{"formula": "TiWGeSi3", "sg": "C2, #5", "xc": "DFT-PBEsol", "longitudinal sound speed in the polycrystalline material [km/s]": 6.641, "shear sound speed (polycrystalline) [km/s]": 3.979, "Debye temperature derived from elastic moduli [K]": 544.5}
{"formula": "SrSnP2O8", "sg": "C2/m, #12", "xc": "mBEEF", "conduction-band effective mass [m0]": 0.70}
{"formula": "CoB", "sg": "I4_1/amd, #141", "xc": "LDA (VWN)", "remark": "doubtful: it includes the strain energy of another functional's geometry", "total energy with respect to the Cmcm structure [meV atom⁻¹]": 25.49}
{"formula": "Na2InAlS4", "sg": "I-4, #82", "xc": "MN12-SX", "theoretical E_g [eV]": 3.5}
{"formula": "CsLuSTe", "sg": "R3m, #160", "case": "same cell size and shape as CsLaSTe", "xc": "hybrid DFT (HSE06)", "theoretical E_g [eV]": 2.5}
{"formula": "GaAl2P2N", "sg": "Imm2", "xc": "PET-OMat-S (machine-learned potential)", "remark": "without LO-TO splitting", "highest Γ-point phonon frequency [1/cm]": 513}
{"formula": "Sr2GeS4", "sg": "P2_1/m, #11", "xc": "DFT-PBEsol", "remark": "without LO-TO splitting", "highest Γ-point phonon frequency [1/cm]": 407}
{"formula": "LaCaSi4", "sg": "P6/mmm, #191", "xc": "PET-OMat-S (machine-learned potential)", "atomic volume [Å³ per atom]": 21}